Simulation summary

We ran r2SCAN+SOC on a slab model of the (001) surface of CoPt (around 7 Å in thickness) and found that its E_vac − E_F is 5.44 eV.

When LaYCu2Si2 (P-3m1) is calculated with r²SCAN, the a-axis length is 4.164 angstrom, the lattice parameter c is 7.981 angstrom, the mass per unit volume is 5.697 g/cm³, the mean NN distance is 2.640 angstrom and the minimum interatomic distance is 2.405 angstrom.

We ran r2SCAN+SOC on ordered Mg1.5Zn0.5Au (P4/mmm) and found that its density of states N(E) averaged over approximately E_F ± 0.2 eV is 0.266 states/eV per atom.

When a slab model of the (110) surface of AlCo2NiPt2 (thickness ≈ 8 Å, Ti substituted for the outermost Al) is calculated with PBEsol, the total magnetic moment per atom is 0.50 μB per atom.

We ran HSEsol on the (010) surface of ordered Hg0.5Zn0.5S (Pmc21) (thickness t = 13.8 Å) (remark: doubtful: it includes the strain energy of another functional's geometry) and found that its surface formation energy is 0.28 J m-2.

When a neutral missing phosphorus atom (VP) (site 6 of 7) in Mo2Nb2P7Ta3 (P3m1) (42-atom host supercell) is calculated with r²SCAN, the density of states N(E) averaged over approximately E_F ± 0.4 eV is 0.420 states/eV per atom.

We ran SevenNet-0 (machine-learned potential) on Ni8Zr (I4/mmm) and found that its V/N is 11.7 Å³/atom.

We ran LDA on a sheet of Sb2S3 (P21/m) (1 layer) and found that its hole eff. mass (directional harmonic avg.) is 0.169 m0.

We ran BEEF-vdW on a neutral titanium antisite on the ruthenium site (TiRu) in Pt5RuTi2 (Pbam) (32-atom host supercell) and found that its density of states N(E) averaged over approximately E_F ± 0.4 eV is 0.595 states/eV per atom.

We ran PBEsol on a niobium atom occupying a tungsten lattice site (NbW) in CHfW (P31m) (16.7% Nb substitution) and found that its density of states N(E) averaged over approximately E_F ± 0.4 eV is 0.515 states/eV per atom.

We ran PBEsol+D3(BJ) on a barium atom occupying a strontium lattice site (BaSr) in H3NO6Sr2 (P-62m) (substitution level 1/4) (remark: doubtful: it includes the strain energy of another functional's geometry) and found that its energy of substitution is 0.38 eV.

We ran r²SCAN on Al3CuRu2 (Cmmm) and found that its density of states N(E) averaged over approximately E_F ± 0.2 eV is 0.299 states/eV per atom.

When the (11-20) surface of BiCuSr (P-6m2) (thickness t = 13.6 Å) is calculated with r²SCAN (remark: doubtful), the E_vac − E_F is 3.37 eV.

When C5HfMoZr3 (R3m) is calculated with BEEF-vdW, the density of states N(E) averaged over approximately E_F ± 0.4 eV is 0.248 states/eV per atom.

We ran r²SCAN on OSrY (P-1) and found that its density of states N(E) averaged over approximately E_F ± 0.4 eV is 0.677 states/eV per atom.

We ran HSE06 on the (100) surface of BaNb2O8Sn (C2/m) (thickness t = 4.5 Å) and found that its theoretical smallest valence-to-conduction band gap at the same k-point is 3.321 eV.

When a bromine atom occupying a chlorine lattice site (BrCl) in ClF2K (R-3m) (substitution level 1/8) is calculated with HSE06, the theoretical largest energy gap near the Fermi level is 4.837 eV and the theoretical HOMO-LUMO gap is 4.837 eV.

When Hg2Zn3SeTe4 (R3m) is calculated with PBEsol, the E_form is -0.31 eV atom⁻¹.

When a tin atom occupying an antimony lattice site (SnSb) in AgFr5Sb2 (R-3m) (substitution level 1/8) is calculated with Hartree-Fock, the net magnetic moment of the simulation cell (spin only) is 1 μB and the largest single-site spin moment (m_max) is 0.293 μB.

We ran PBEsol on AuCa4Ir4Ru3 (P2/m) and found that its density of states N(E) averaged over approximately E_F ± 0.4 eV is 1.032 states/eV per atom, its Hill-averaged shear modulus G_H is 51.18 GPa, its Hill Young's modulus E_H is 138.8 GPa, its Γ-point frequency of the computational cell's topmost phonon branch is 251.9 cm^-1, its Poisson's ratio ν_H in the Hill approximation is 0.356 and its longitudinal sound velocity v_l (polycrystalline) is 4.527 km/s.

We ran PBEsol on LaSc2Y2 (P4/mbm) and found that its density of states N(E) averaged over approximately E_F ± 0.2 eV is 1.496 states/eV per atom, its Hill-averaged shear modulus G_H is 22.34 GPa, its Hill Young's modulus E_H is 56.75 GPa, its C11 is 62.75 GPa, its C12 is 35.04 GPa and its C13 is 27.75 GPa.

When CdHg3SSe3 (R3m) is calculated with r²SCAN, the alloy formation enthalpy from the P-43m parent compounds CdHg3Se4 and CdHg3S4 is 3.779 meV/atom.

We ran SG4 on a lanthanum atom occupying a barium lattice site (LaBa) in BaGa2Pt2 (I4/mmm) (substitution level 1/5) (remark: doubtful: it includes the strain energy of another functional's geometry) and found that its energy of substitution is -0.84 eV.

When an arsenic atom occupying a tin lattice site (AsSn) in rock-salt SeSn (Fm-3m) (substitution level 1/16) is calculated with LDA (remark: doubtful: it includes the strain energy of another functional's geometry), the energy of substitution is 1.54 eV.